DFT results

* Rb3WO3F3 (No. 146): HSE06 hybrid DFT computed largest energy gap near the Fermi level 6.218 eV, computed energy separation between the highest filled and lowest empty states 6.218 eV
* Bi5S7 (No. 12), point defect V_S⁰ (site 2 of 4), S-rich limit, 36-atom supercell: BEEF-vdW (remark: doubtful: it includes the strain energy of another functional's geometry) E_f 0.7 eV
* HfSn3S6Se2 (No. 156), point defect Sn_i⁰, 36-atom supercell, referenced to the pure elements: SCAN+rVV10 (remark: doubtful: it includes the strain energy of another functional's geometry) E_f 0.8 eV
* Cu2Ti3CrS8 (No. 166): r2SCAN meta-GGA (remark: not the ground state; doubtful) spin polarization near E_F -24.45 %